Calculations on Ag₂ZnPbSe₄ (space group I-4) (same cell size and shape as Ag₂ZnPbS₄) with DFT (r2SCAN) yield an avg. NN distance rNN of 2.421 Å and an average distance from the Se site to its 4 nearest neighbors of 2.493 Å.
Calculations on Sc2CuGa3 (space group P3m1) (on the lattice of Sc2AuGa3) with DFT (r2SCAN) yield an avg. NN distance rNN of 2.660 Å and an average distance from the Cu site to its 10 nearest neighbors of 2.813 Å.
Calculations on chalcopyrite CdSiAs2 (space group I-42d) (+4.5% shear strain between [110] and [001]) with hybrid DFT (HSE06) yield an avg. NN distance rNN of 2.427 Å, a minimum first-shell distance around Cd of 2.643 Å and a largest Cd–ligand distance in the first coordination shell of 2.660 Å.
Calculations on Hf₂C (space group P-3m1) (same cell size and shape as Ta₂C) with DFT (r2SCAN) yield an avg. NN distance rNN of 2.188 Å and an average distance from the Hf site to its 3 nearest neighbors of 2.188 Å.
With DFT (r2SCAN), we obtain for Ti₂PdNi₃Al₂ (space group P-4m2) (sheared by +4.5% between the [001] and [100] axes) an avg. NN distance rNN of 2.489 Å, a minimum first-shell distance around Pd of 2.534 Å and a largest Pd–ligand distance in the first coordination shell of 2.659 Å.
With DFT (PBEsol), we obtain for CaCu₂ (space group Imma) (same cell size and shape as CaAu₂) an avg. NN distance rNN of 2.739 Å and an average distance from the Cu site to its 10 nearest neighbors of 3.027 Å.
Calculations on Al₄SnSiTe₂ (space group I-4) (same cell size and shape as Al₄SnSiSe₂) with DFT (r2SCAN) yield an avg. NN distance rNN of 2.449 Å and an average distance from the Te site to its 4 nearest neighbors of 2.639 Å.
With r2SCAN+D3(BJ), we obtain for InAlSe₂Te (space group Cm) ((001)-plane biaxial strain: +1.6%, cell clamped out of plane) an avg. NN distance rNN of 2.617 Å, a minimum first-shell distance around Te of 2.817 Å and a largest Te–ligand distance in the first coordination shell of 2.862 Å.
With DFT (r2SCAN), we obtain for Lu₂InSe (space group R-3m) (same cell size and shape as Sc₂InSe) an avg. NN distance rNN of 2.791 Å and an average distance from the Lu site to its 3 nearest neighbors of 2.724 Å.
With DFT (r2SCAN), we obtain for Hf₃ZrC₂N₂ (space group P4mm) (same cell size and shape as Hf₃TiC₂N₂) an avg. NN distance rNN of 2.225 Å and an average distance from the Zr site to its 6 nearest neighbors of 2.260 Å.
With DFT (r2SCAN), we obtain for CaLaGa₄ (space group Imm2) an avg. NN distance rNN of 2.803 Å, an a-axis length of 4.379 Å, a b of 7.231 Å, a c lattice constant of 8.382 Å and an average distance from the Ga site to its first coordination shell of 2.907 Å.
Calculations on InAl₃P₄ (space group R3m) (same cell size and shape as InAl₃As₄) with DFT (r2SCAN) yield an avg. NN distance rNN of 2.467 Å and an average distance from the P site to its 4 nearest neighbors of 2.506 Å.
Calculations on Pb₄SiGe₅ (space group Cm) (same cell size and shape as Sn₄SiGe₅) with DFT (r2SCAN) yield an avg. NN distance rNN of 2.509 Å and an average distance from the Pb site to its 4 nearest neighbors of 2.748 Å.
Calculations on Zr₂TaNbGe₂ (space group Immm) ((001)-plane biaxial strain: +3%, cell clamped out of plane) with DFT (r2SCAN) yield an avg. NN distance rNN of 2.831 Å, a minimum first-shell distance around Nb of 2.818 Å and a largest Nb–ligand distance in the first coordination shell of 2.835 Å.
Calculations on HgYAuGa (space group F-43m) (on the lattice of MgYAuGa) with DFT (r2SCAN) yield an avg. NN distance rNN of 2.979 Å and an average distance from the Hg site to its 8 nearest neighbors of 2.979 Å.
Calculations on BaAu (space group R-3m) (same cell size and shape as BaIr) with DFT (r2SCAN) yield an avg. NN distance rNN of 2.955 Å and an average distance from the Au site to its 3 nearest neighbors of 2.722 Å.
With DFT (r2SCAN), we obtain for Ag2HSeI (space group P21/m) (on the lattice of K2HSeI) an avg. NN distance rNN of 2.195 Å and an average distance from the Ag site to its first coordination shell of 2.881 Å.
Calculations on cubic inverse perovskite Sr₃GeO (same cell size and shape as Sr₃SnO) with DFT (r2SCAN) yield an avg. NN distance rNN of 2.787 Å and an average distance from the Ge site to its 12 nearest neighbors of 3.640 Å.
With DFT (r2SCAN), we obtain for ScAlN₂ (space group P-4m2) ((001)-plane biaxial strain: +2%, cell clamped out of plane) an avg. NN distance rNN of 1.997 Å, a minimum first-shell distance around Sc of 2.107 Å and a largest Sc–ligand distance in the first coordination shell of 2.107 Å.
With DFT (r2SCAN), we obtain for In₂S₂Te (space group I4₁md) an avg. NN distance rNN of 2.532 Å, an a-axis length of 7.622 Å, a c lattice constant of 11.08 Å and an average distance from the In site to its 4 nearest neighbors of 2.576 Å.
With DFT (r2SCAN), we obtain for InAl₄BP₆ (space group P3m1) (same cell size and shape as InAl₄BAs₆) an avg. NN distance rNN of 2.370 Å and an average distance from the P site to its first coordination shell of 2.428 Å.
With r2SCAN+D3(BJ), we obtain for Ga₂TeS (space group P-3m1) (sheared by +2.25% between the [1-100] and [0001] axes) an avg. NN distance rNN of 2.461 Å, a minimum first-shell distance around S of 2.408 Å and a largest S–ligand distance in the first coordination shell of 2.408 Å.
With DFT (PBEsol), we obtain for MgSi2 (space group R-3m) (on the lattice of MgGe2) an avg. NN distance rNN of 2.601 Å and an average distance from the Si site to its 7 nearest neighbors of 2.714 Å.
Calculations on Pb₃GeSe₄ (space group R-3m) (same cell size and shape as Pb₃SnSe₄) with DFT (PBEsol) yield an avg. NN distance rNN of 3.008 Å and an average distance from the Ge site to its 6 nearest neighbors of 2.892 Å.